Computed values

[DFT-r2SCAN] K2LiZnF6 in Fm-3m: σ_abs/V for a small spherical nanoparticle in water at λ = 400–700 nm = 8.2 μm²/μm³, σ_abs/V for a small spherical nanoparticle in water at λ = 700–1350 nm = 16 μm²/μm³
[DFT-r2SCAN] SrRhO2 in Cmcm, orthorhombic: σ_abs/V for a small spherical nanoparticle in water at λ = 400–700 nm = 13 μm²/μm³, σ_abs/V for a small spherical nanoparticle in water at λ = 700–1350 nm = 5.1 μm²/μm³
[r2SCAN+rVV10] La6SbP3S2 in C2/m, monoclinic: σ_abs/V for a small spherical nanoparticle in water at λ = 400–700 nm = 10 μm²/μm³, σ_abs/V for a small spherical nanoparticle in water at λ = 700–1350 nm = 14 μm²/μm³
[DFT-r2SCAN] HfTiIrCu in F-43m: σ_abs/V for a small spherical nanoparticle in water at λ = 400–700 nm = 18 μm²/μm³, σ_abs/V for a small spherical nanoparticle in water at λ = 700–1350 nm = 5.4 μm²/μm³
[DFT-r2SCAN] ZrNi3P2 in C2/m: σ_abs/V for a small spherical nanoparticle in water at λ = 400–700 nm = 14 μm²/μm³, σ_abs/V for a small spherical nanoparticle in water at λ = 700–1350 nm = 5.8 μm²/μm³
[DFT-r2SCAN] Ag5Al7 in Amm2, orthorhombic: σ_abs/V for a small spherical nanoparticle in water at λ = 400–700 nm = 8.9 μm²/μm³, σ_abs/V for a small spherical nanoparticle in water at λ = 700–1350 nm = 1.9 μm²/μm³
[DFT-r2SCAN] HfTi2SnC in P4/mmm, tetragonal: σ_abs/V for a small spherical nanoparticle in water at λ = 400–700 nm = 12 μm²/μm³, σ_abs/V for a small spherical nanoparticle in water at λ = 700–1350 nm = 5.7 μm²/μm³
[DFT-r2SCAN] ScMgAgAu in F-43m, cubic: σ_abs/V for a small spherical nanoparticle in water at λ = 400–700 nm = 32 μm²/μm³, σ_abs/V for a small spherical nanoparticle in water at λ = 700–1350 nm = 4.6 μm²/μm³
[DFT-r2SCAN] Sc3AgC in Pm-3m, cubic: σ_abs/V for a small spherical nanoparticle in water at λ = 400–700 nm = 15 μm²/μm³, σ_abs/V for a small spherical nanoparticle in water at λ = 700–1350 nm = 7.3 μm²/μm³
[r2SCAN+rVV10] CaF in P4/nmm, tetragonal: σ_abs/V for a small spherical nanoparticle in water at λ = 400–700 nm = 32 μm²/μm³, σ_abs/V for a small spherical nanoparticle in water at λ = 700–1350 nm = 30 μm²/μm³
[DFT-r2SCAN] Ca2NiRhSn2 in Pmc21: σ_abs/V for a small spherical nanoparticle in water at λ = 400–700 nm = 24 μm²/μm³, σ_abs/V for a small spherical nanoparticle in water at λ = 700–1350 nm = 6.8 μm²/μm³
[r2SCAN+rVV10] CaYSb in I4/mmm, tetragonal: σ_abs/V for a small spherical nanoparticle in water at λ = 400–700 nm = 10 μm²/μm³, σ_abs/V for a small spherical nanoparticle in water at λ = 700–1350 nm = 9.1 μm²/μm³
[DFT-r2SCAN] YAu2Si2 in I4/mmm: σ_abs/V for a small spherical nanoparticle in water at λ = 400–700 nm = 13 μm²/μm³, σ_abs/V for a small spherical nanoparticle in water at λ = 700–1350 nm = 6.2 μm²/μm³
[r2SCAN+rVV10] Mg7Bi5 in C2/m, monoclinic: σ_abs/V for a small spherical nanoparticle in water at λ = 400–700 nm = 7.3 μm²/μm³, σ_abs/V for a small spherical nanoparticle in water at λ = 700–1350 nm = 5.9 μm²/μm³
[DFT-r2SCAN] NiPt5Ag2 in I4/mmm, tetragonal: σ_abs/V for a small spherical nanoparticle in water at λ = 400–700 nm = 14 μm²/μm³, σ_abs/V for a small spherical nanoparticle in water at λ = 700–1350 nm = 2.9 μm²/μm³
[DFT-r2SCAN] AgZn2Al in R-3m, rhombohedral: σ_abs/V for a small spherical nanoparticle in water at λ = 400–700 nm = 6.4 μm²/μm³, σ_abs/V for a small spherical nanoparticle in water at λ = 700–1350 nm = 1.9 μm²/μm³
[DFT-r2SCAN] LiAu3 in Pm-3m, cubic: σ_abs/V for a small spherical nanoparticle in water at λ = 400–700 nm = 28 μm²/μm³, σ_abs/V for a small spherical nanoparticle in water at λ = 700–1350 nm = 1.4 μm²/μm³
[DFT-r2SCAN] Hf2Pd3In in Cmmm, orthorhombic: σ_abs/V for a small spherical nanoparticle in water at λ = 400–700 nm = 21 μm²/μm³, σ_abs/V for a small spherical nanoparticle in water at λ = 700–1350 nm = 6.0 μm²/μm³
[DFT-r2SCAN] Sc4CoAu3 in P4/mmm, tetragonal: σ_abs/V for a small spherical nanoparticle in water at λ = 400–700 nm = 21 μm²/μm³, σ_abs/V for a small spherical nanoparticle in water at λ = 700–1350 nm = 10 μm²/μm³
[DFT-r2SCAN] Zr4InGaN2 in P-6m2: σ_abs/V for a small spherical nanoparticle in water at λ = 400–700 nm = 14 μm²/μm³, σ_abs/V for a small spherical nanoparticle in water at λ = 700–1350 nm = 5.1 μm²/μm³
[DFT-r2SCAN] ScMg2Pt3 in P4/mmm, tetragonal: σ_abs/V for a small spherical nanoparticle in water at λ = 400–700 nm = 24 μm²/μm³, σ_abs/V for a small spherical nanoparticle in water at λ = 700–1350 nm = 4.5 μm²/μm³
[DFT-r2SCAN] Rh2Sb in Pnma: σ_abs/V for a small spherical nanoparticle in water at λ = 400–700 nm = 15 μm²/μm³, σ_abs/V for a small spherical nanoparticle in water at λ = 700–1350 nm = 4.0 μm²/μm³
[DFT-r2SCAN] Sc5CoZn4 in P4/mmm, tetragonal: σ_abs/V for a small spherical nanoparticle in water at λ = 400–700 nm = 16 μm²/μm³, σ_abs/V for a small spherical nanoparticle in water at λ = 700–1350 nm = 8.9 μm²/μm³
[DFT-r2SCAN] Pt2CuGe in P4/mmm: σ_abs/V for a small spherical nanoparticle in water at λ = 400–700 nm = 12 μm²/μm³, σ_abs/V for a small spherical nanoparticle in water at λ = 700–1350 nm = 6.3 μm²/μm³